{"compound": "WP", "system": "(100) film, about 8 Å thick, with Bi for the outermost P", "method": "DFT-PBEsol", "work function Φ [eV]": 4.41}
{"compound": "Ti3N2(0001) slab", "space_group": "R-3c", "system": "9.5 Å film", "method": "DFT (r2SCAN)", "work function Φ [eV]": 4.53}